Computed values

Within r2SCAN with half a core hole, the mean spectrum of 8 random O atoms in amorphous oxide with a metal composition of In:Ga:Zn = 2:3:1 (defect-free, quenched sample 2, 1 eV broadening, energy scale calibrated to ZnO's measured peak) (remark: such values missed their lab check; a learned potential made the glass) is found to have a photon energy at which the O K-edge absorption cross section first reaches 0.25 Mb of 531.98 eV, an absorption-weighted mean photon energy ⟨E⟩ at the O K edge from 528 to 548 eV of 538.83 eV, a position of the 1st of 2 absorption peaks at the O K edge of 534.5 eV and an energy of the 2nd of 2 peaks in the O K-edge XANES of 537.6 eV.
Within LAK with a full core hole on r2SCAN geometries, an O atom (neighbours Ga at 1.83 Å (which has 4 O), Ga at 1.87 Å (5 O), Zn at 1.98 Å (4 O)) in amorphous Ga-Zn mixed oxide with a molar Ga-to-Zn ratio of 2:1 (defect-free, quenched sample 3, 1 eV broadening, energy scale calibrated to ZnO's measured peak) (remark: such values missed their lab check; a learned potential made the glass) is found to have a photon energy at which the O K-edge absorption cross section first reaches 0.25 Mb of 532.69 eV, an absorption-weighted mean photon energy ⟨E⟩ at the O K edge from 528 to 548 eV of 538.76 eV, a position of the 1st of 3 absorption peaks at the O K edge of 534.3 eV, an energy of the 2nd of 3 peaks in the O K-edge XANES of 538.1 eV and an oxygen K-edge NEXAFS peak position (3rd peak out of 3) of 545.3 eV.